Computed values

An In atom (bonded to 5 O; 3.94 Å from the defect) at interstitial H (charge +1; as a hydroxyl; nearest metals Ga at 2.4 Å, Ga at 2.6 Å, In at 2.7 Å, In at 2.8 Å and Ga at 2.9 Å) in amorphous InGaZnO4 quenched at 270 K/ps was studied in LAK on r2SCAN geometries (remark: such values missed their lab check, which had only other elements; a learned potential made the glass), where its ¹¹⁵In NQCC (C_Q) equals 359 MHz.

Within HSE06 on r2SCAN geometries, an In atom (bonded to 5 O and 1 H; to 5 O without the defect; 2.27 Å from the defect) at interstitial H (charge -1; as H on metal; nearest metals In at 1.8 Å, Zn at 1.9 Å, In at 2.3 Å, Ga at 2.5 Å and Zn at 3.4 Å) in amorphous In-Ga-Zn-O (In:Ga:Zn = 5:1:3) (remark: such values missed their lab check, which had only other elements; a learned potential made the glass; usually not the lowest form at this charge) is found to have a ¹¹⁵In NQCC (C_Q) of -132 MHz.

An In atom (bonded to 5 O at 2.06 to 2.24 Å) in amorphous In-Ga-Zn-O (In:Ga:Zn = 4:1:1) (defect-free quenched configuration #1) was studied in HSE06 on r2SCAN geometries (remark: such values missed their lab check, which had only other elements; a learned potential made the glass), where its ¹¹⁵In NQCC (C_Q) equals 298 MHz.

An In atom (bonded to 6 O at 2.10 to 2.28 Å) in non-crystalline In-Zn oxide of metal composition In:Zn = 1:1 (defect-free quenched configuration #1) was studied in HSE06 on r2SCAN geometries (remark: such values missed their lab check, which had only other elements; a learned potential made the glass; the sign means little, as η is near 1), where its ¹¹⁵In NQCC (C_Q) equals 188 MHz.